First-principles data

[PBEsol] PdNa2F4 (#14): formation enthalpy = -2.09 eV atom⁻¹